Crystal & Symmetry & Case & Functional & Remark & Result \\
\hline
TaC (tantalum carbide) & Fm$\bar{3}$m, #225 & free-standing (100) nanofilm (thickness 2.9 nm), thickness of 13 atomic planes & DFT (r2SCAN) & - & DOS at E$_{F}$ 0.280 states/(eV atom) \\
ZrN (zirconium nitride) & Fm$\bar{3}$m, #225 & random substitution of nitrogen by fluorine, concentration 24% on the nitrogen sublattice, 12.0 per 100 sites overall & r2SCAN on PBEsol geometries & many defects may have changed form on relaxing & DOS at E$_{F}$ 0.35 states/(eV atom) \\
Cu (copper) & Fm$\bar{3}$m, #225 & random substitution of copper by bromine, concentration of 2.9 per 100 host sites & r2SCAN on PBEsol geometries & - & DOS at E$_{F}$ 0.28 states/(eV atom) \\
WC (tungsten carbide) & P$\bar{6}$m2, #187 & free-standing (0001) nanofilm (thickness 0.71 nm), 5 atomic layers, W-terminated on both sides, ordered F adlayer of 6.8 atoms/nm² on the top surface & PBEsol + non-self-consistent spin-orbit coupling on rescaled r2SCAN geometries & - & electronic density of states D(E$_{F}$) per atom of the conducting material 0.428 states/(eV atom) \\
Rh (rhodium) & Fm$\bar{3}$m, #225 & random substitution of rhodium by magnesium, concentration of 12.0 per 100 host sites & r2SCAN on PBEsol geometries & - & DOS at E$_{F}$ 1.1 states/(eV atom) \\
Pt$_{2}$Si (diplatinum silicide) & I4/mmm, #139 & free-standing (101) nanofilm (thickness 0.66 nm), 6 atomic layers thick, Pt surface and Si subsurface layers on each side, 0.82 Å apart before relaxation & PBEsol on rescaled r2SCAN geometries & - & DOS at E$_{F}$ 0.215 states/(eV atom) \\
Ir (iridium) & Fm$\bar{3}$m, #225 & random substitution of iridium by copper, concentration of 5.8 per 100 host sites & LDA on PBEsol geometries & - & DOS at E$_{F}$ 0.92 states/(eV atom) \\
Al3Zr & I4/mmm & randomly placed Cl atoms on Zr sites, D023 structure, 5.8 per 100 lattice sites, or 23% of the Zr sites & DFT (PBEsol) & many defects may have changed form on relaxing & DOS at E$_{F}$ 0.29 states/(eV atom) \\
Ru (ruthenium) & P6$_{3}$/mmc, #194 & free-standing (0001) nanofilm (thickness 2.99 nm), 14 atomic layers thick, top surface covered by an ordered fluorine overlayer at 7.9 atoms nm⁻² & DFT (r2SCAN) & - & electronic density of states D(E$_{F}$) per atom of the conducting material 0.911 states/(eV atom) \\
TiSi$_{2}$ (titanium disilicide) & Fddd, #70 & random substitution of silicon by chlorine, concentration 9% on the silicon sublattice, 6.2 per 100 sites overall & LDA on PBEsol geometries & - & DOS at E$_{F}$ 0.36 states/(eV atom) \\
Al3Ti & I4/mmm & antisite disorder, D022 structure, long-range order parameter 0.89, where 1 is ordered and 0 random, begun with parallel moments & DFT (PBEsol) & relaxed without spin & DOS at E$_{F}$ 0.49 states/(eV atom); E − E$_{perfect}$ per atom 0.055 eV atom⁻¹ \\
Al (aluminum) & Fm$\bar{3}$m, #225 & random substitution of aluminum by molybdenum, concentration of 2.9 per 100 host sites & LDA on PBEsol geometries & - & DOS at E$_{F}$ 0.40 states/(eV atom) \\